formula	symmetry	case	method	remark	result
rhombohedral Ag4GeSb3Te8	R-3m, #166	neutral Ag vacancy defect (Vac_Ag) (site 1 of 2), 32-atom host supercell	PBEsol	-	density of states within about 0.4 eV of the Fermi level 0.361 states/eV per atom
trigonal TaMoN2	P-3m1, #164	-	mBEEF	-	density of states within about 0.2 eV of the Fermi level 0.395 states/eV per atom; mean Fermi velocity 6.205 10⁵ m/s
La5Pb2O12	C2/m	-	PBEsol	-	lattice constant a 13.12 Å; lattice constant b 6.304 Å; lattice constant c 7.766 Å; density 7.041 g/cm³; mean distance to the nearest neighbour 2.274 Å; β of the conventional cell 107.2 °
tetragonal RuNi4Ga5	P4/mmm, #123	(110) facet, 4.2 Å thick	r2SCAN+rVV10	-	surface energy 1.66 J/m2
orthorhombic CoCrAs2	Pmn2_1, #31	(100) facet, 3.5 Å thick	r2SCAN	-	magnetic moment 1.01 μB/atom
rhombohedral ordered Ba0.5Sr0.5Te	R-3m, #166	(10-10) facet, 8.3 Å thick	r2SCAN	-	ionization potential 4.06 eV
wurtz-stannite CZSiS	-	Fe-on-Cu substitution (Fe_Cu), substituted fraction x = 1/8	r2SCAN	-	net spin moment of the cell 3 μB; largest spin moment on one atom 2.644 μB
rhombohedral Mo3N2	R-3c, #167	(10-11) facet, 8.3 Å thick	PBEsol	-	work function 4.17 eV
monoclinic ScGa3Al3N7	Cm, #8	Zn-on-Al substitution (Zn_Al) (site 2 of 3), substituted fraction x = 1/9	MACE-MPA-0+D3(BJ) (machine-learned potential)	-	substitution energy 3.43 eV
orthorhombic Ca6AuZn5	Cmmm, #65	-	r2SCAN	-	volume 24.2 Å³/atom
rhombohedral ordered Rb0.5K0.5ClF6	R-3, #148	-	r2SCAN	doubtful	electron effective mass 3.48 m_e
tetragonal Co2Al3	I4/mmm, #139	-	PBEsol	-	elastic constant C13 124.3 GPa; elastic constant C33 207.6 GPa; elastic constant C44 130.8 GPa; largest spin moment on one atom 0.563 μB; Poisson's ratio (Hill average) 0.270; longitudinal speed of sound in a polycrystal 7.131 km/s